Computed values

compound; symmetry; system; functional; remark; result
amorphous oxide of In and Ga in the atomic ratio 3:1; -; O atom (bonded to 2 In and 1 Ga at 1.89 to 2.19 Å), sample 4, generated by quenching, no defect introduced; r2SCAN with semicore states; "such values missed their lab check; a learned potential made the glass"; ¹⁷O quadrupole coupling constant (C_Q) 2.56 MHz
amorphous oxide with a metal composition of In:Ga:Zn = 1:2:1; -; "Ga atom (bonded to 4 O; 3.59 Å from the defect) at interstitial H (charge -1; as H on metal; nearest metals Ga at 1.5 Å, Ga at 2.7 Å, In at 2.8 Å, Ga at 3.0 Å and Ga at 3.0 Å)"; DFT-r2SCAN; "not checked against measurements; a learned potential made the glass; usually not the lowest form at this charge; includes a lasting rearrangement of the glass; without the cell's charged background, about 0.2 eV higher per unit of positive charge; with the core hole its sign may differ"; "initial-state chemical shift of the Ga 1s binding energy from its mean in the defect-free film 0.32 eV; Ga 1s binding energy shift in the initial-state approximation, relative to the same atom without the defect 0.06 eV"
reaction AlH(EtCp)* → AlH* + (EtCp)* on Al-terminated RuAl(100); -; -; rev-vdW-DF2; "this method missed its lab check; DFT didn't follow the whole path"; reaction barrier measured from the adsorbed reactant 0.40 eV
gas-phase reaction SiCl3N(CH3)2 → CH3NCH2 + SiHCl3; -; -; r2SCAN-D4//PBE0-D3(BJ); not checked against measurements; reaction enthalpy at 298 K 168.9 kJ/mol
monoclinic HfO2; -; Zr_Hf defect, charge 0, atom: Hf with 7 O at 2.04 to 2.25 Å, 4.0 Å from the defect; PBEsol ΔSCF on r2SCAN geometries; "such values missed their lab check, which had only other elements; the frozen core may make Hf's shifts 10 to 20% too large"; Hf 4f XPS chemical shift relative to the defect-free host -0.01 eV
hydrolysis of the Ge–Ge bond in the SiGe cluster model GeH(SiH3)2-GeH3 in aqueous solution; -; competing direct path, no adduct formed, not the lowest path found, 3 extra explicit waters, pure water; ωB97M-V/SMD//B3LYP-D4; "this method missed its lab check; a structure keeps a stray imaginary mode; ωB97M-V's barriers for Ge and SiGe are far above those from measured etch rates"; Gibbs free energy barrier at 25 °C (largest rise from the reactants or any preceding minimum) 189.8 kJ/mol
Ru (0001), bare; -; "reaction Ta(NtBu)(NMe2)3 → Ta(NtBu)(NMe2)2* + NMe2* (Ta(NtBu)(NMe2)3 = (tert-butylimido)tris(dimethylamido)tantalum) at a full inhibitor layer of (dimethylamino)trimethylsilane (bound by SiMe3(NMe2) → SiC5H14N* + ½ H2; 1.9 per nm²), less one molecule per cell,, surface cell area 1.57 nm², p = 10 Pa"; transition-state theory on optB88-vdW//r2SCAN+rVV10; "not checked against measurements; an unconfirmed saddle; the product can fall back, so it assumes a further step that takes 1 s; with estimated vibrations"; "log10 of the net rate per site in s⁻¹ at 150 °C, ignoring competing reactions -1.4; log10 of the net rate per site in s⁻¹ at 250 °C, ignoring competing reactions -1.3; log10 of the net rate per site in s⁻¹ at 350 °C, ignoring competing reactions -3.9"
the aqueous cleavage of the Si-N bond of Si(CH3)(OH)2-NHSiH3 (a cluster model of SiCN) by H3PO4; -; 3 further explicit waters, etchant at 1 mol/L, associative path; ωB97M-V/SMD//B3LYP-D4; "this method missed its lab check; the change with temperature is unreliable; ωB97M-V's Si-N barriers are far below those from measured etch rates"; "Gibbs free energy barrier at 80 °C (largest rise from the reactants or any preceding minimum) 56.1 kJ/mol; log10 of the Eyring rate constant per bond (s⁻¹) at 80 °C and 1 M etchant 4.6; Gibbs free energy barrier at 160 °C (largest rise from the reactants or any preceding minimum) 74.2 kJ/mol; log10 of the Eyring rate constant per bond (s⁻¹) at 160 °C and 1 M etchant 4.0"
gaseous SeO2Cl2; -; name: dichlorodioxoselenium; binary-encounter-Bethe (BEB) theory on Hartree-Fock orbitals with an ωB97M-V threshold; not checked against measurements; "maximum total electron-impact ionization cross section 11.0 Å²; electron energy at the ionization cross section maximum 84 eV"
low-density amorphous InGaZnO4 (5.24 g/cm³) with an O vacancy; -; averaged over samples; HSE06 (relaxed in HSE06) + transition-state theory with r2SCAN prefactors; "a learned potential made the glass; not checked against measurements"; "base-10 logarithm of the defect diffusivity in cm²/s at 100 °C in the +2 charge state -23.5; base-10 logarithm of the defect diffusivity in cm²/s at 200 °C in the +2 charge state -18.7; base-10 logarithm of the defect diffusivity in cm²/s at 300 °C in the +2 charge state -15.6; base-10 logarithm of the defect diffusivity in cm²/s at 400 °C in the +2 charge state -13.5"
amorphous oxide with a metal composition of In:Ga:Zn = 3:1:2; -; "Zn atom (neighbours O at 1.85, 1.87 and 1.99 Å; nearest metal Zn at 3.10 Å; 1.89 Å from the defect) at an O vacancy (charge +2; the missing O was bonded to 3 In and 1 Zn; nearest metals Zn at 1.9 Å, In at 2.3 Å, In at 2.4 Å, In at 2.6 Å and In at 3.4 Å)"; DFT-r2SCAN; "not checked against measurements; a learned potential made the glass; includes a lasting rearrangement of the glass; without the cell's charged background, about 0.2 eV higher per unit of positive charge; with the core hole its sign may differ"; "initial-state chemical shift of the Zn 1s binding energy from its mean in the defect-free film 0.87 eV; Zn 1s binding energy shift in the initial-state approximation, relative to the same atom without the defect 0.76 eV"
the reaction Rh(acac)3(g) + 15/2 H2(g) → Rh(s) + 6 CO(g) + 9 CH4(g); -; acac: acetylacetonate; optB88-vdW//rev-vdW-DF2; this method missed its lab check, putting depositions too far uphill; "ΔE_rxn (electronic) -0.34 eV; Gibbs free energy change at 200 °C for gaseous reactants and products each at 1 bar -5.47 eV; Gibbs free energy change at 300 °C for gaseous reactants and products each at 1 bar -6.61 eV; Gibbs free energy change at 400 °C for gaseous reactants and products each at 1 bar -7.70 eV"
HfO2 deposited on Si(001); -; interface 2, the lower (001) face of Si against HfO2; DFT-r2SCAN; "one small model of the interface; the same calculation in HSE06 missed its lab check"; "VBM difference, Si minus amorphous HfO2 2.34 eV; ΔE_C = E_C(a-HfO2) − E_C(Si) 1.34 eV"
amorphous oxide with a metal composition of In:Ga:Zn = 5:1:6; -; "H atom (of a hydroxyl; nearest O at 1.015 and 1.56 Å; its O has Zn at 1.98 Å (which has 3 O), In at 2.21 Å (6 O), In at 2.23 Å (6 O)) at an O vacancy holding two H (charge +2; as one H on metal and a hydroxyl; the missing O was bonded to 1 In, 1 Ga and 1 Zn; nearest metals Zn at 1.7 Å, Ga at 2.0 Å, In at 2.8 Å, Zn at 3.3 Å and Zn at 3.3 Å)"; DFT-r2SCAN; "such values missed their lab check, which had only other elements; a learned potential made the glass"; "C_Q(²H) 0.158 MHz; quadrupole asymmetry parameter η 0.04"
single Pb adatom on a free-standing pristine 1T-SnS2 monolayer; -; -; RPBE on r2SCAN+rVV10 geometries; "the same calculation in r2SCAN+rVV10 missed its lab check; may not be converged; the highest hop lies on one face, not in the crossing"; E_TS − E_free atom for penetration through the sheet -0.27 eV
an O vacancy near the interface of SiO2 on 4H-SiC(11-20); -; 3.9 Å into the amorphous SiO2 from interface 1, at a site bonded to 2 Si; DFT-r2SCAN; "one site in one model; shallow levels aren't counted"; charge state of lowest formation energy for E_F from E_v to E_c of 4H-SiC 0.00 e
gaseous Y(OMe); -; name: methoxoyttrium; binary-encounter-Bethe (BEB) theory on Hartree-Fock orbitals with an ωB97M-V threshold; "not checked against measurements; Hartree-Fock's electronic state may differ from DFT's"; "Maxwellian EII rate coefficient at kT_e = 2 eV 3.6e-15 m³/s; Maxwellian EII rate coefficient at kT_e = 3 eV 1.3e-14 m³/s; Maxwellian EII rate coefficient at kT_e = 5 eV 4.1e-14 m³/s; Maxwellian EII rate coefficient at kT_e = 10 eV 1.2e-13 m³/s"
CH2CHCH(CH2)O adsorbed on the Ir(111) surface; -; -; r2SCAN+rVV10//rev-vdW-DF2; the same calculation in rev-vdW-DF2 missed its lab check; E_f [CH4(g)/H2O(g)/H2(g) reference] 3.42 eV
Ni-site Al at the (011) twin boundary in NiSi (MnP structure type); -; on a Ni site at a distance of 2.7 Å from the grain boundary plane, 1 solute atom per 0.66 nm² of boundary; DFT-r2SCAN; not checked against measurements; energy change on moving the solute from a substitutional site in bulk NiSi to the segregation site -0.08 eV
alpha-Al2O3; R-3c; Ru_Al defect, net magnetization 1 μB (q = -2), 2 μB (q = -3), metastable geometry for q = -2; DFT-r2SCAN; "one charge is never the lowest (negative U); such values missed their lab check"; "E_rel (q = -2, from the q = -3 geometry) 1.70 eV; S (q = -2, from the q = -3 geometry) 47; effective phonon energy ħΩ in charge state -2, along the -2/-3 configuration coordinate 30 meV; effective phonon energy ħΩ in charge state -3, along the -2/-3 configuration coordinate 29 meV"
oxidative addition reaction Co(CO)2(NO) + CH3CH2I → Co(C2H5)I(CO)2(NO) in the gas phase; -; -; r2SCAN-D4//ωB97X-D3(BJ); "the same calculation in ωB97M-V missed its lab check on activation energies; spin-contaminated; backside and radical paths weren't searched"; ΔH‡(298 K) relative to separated reactants on the singlet surface 29.1 kJ/mol
gaseous Si(SiMe3)F2; -; name: difluoro(trimethylsilyl)silicon; CCSD(T)//ωB97X-D3(BJ); not checked against measurements; "vertical ionization energy 7.75 eV; vertical electron affinity 0.97 eV; EA_ad 1.60 eV; E(neutral) − E(anion) at the anion's equilibrium geometry 2.11 eV"
*SiBr3CH3 → *SiBr3 + *CH3 on the Si-terminated (112) facet of tetragonal-phase WSi2; -; -; harmonic transition-state theory on rev-vdW-DF2; this method missed its lab check on barriers; "log10 of the rate constant of the forward reaction in s⁻¹ at 200 °C -1.9; log10 of the rate constant of the forward reaction in s⁻¹ at 300 °C 0.8; log10 of the rate constant of the forward reaction in s⁻¹ at 400 °C 2.7; log10(k_rev/s⁻¹) at 300 °C, per site at unit coverages -10.6; reactive sticking coefficient at 300 °C (log10) -11.9"
vacuum-separated ZrO2 (100) slab containing 6 cation planes and constructed from the antipolar orthorhombic structure (space group Pbca); -; Miller indices based on a 10.1 × 5.3 × 5.1 Å unit cell, each surface carrying 1 extra O in peroxide form per 27 Å² cell; HSE06 on r2SCAN+rVV10 geometries; "not checked against measurements; the k-mesh can miss a band edge"; "mean IE of the two faces 8.04 eV; depth of the conduction band minimum below the vacuum level, averaged over both faces 3.06 eV; calculated band gap (counting any surface states) 4.98 eV"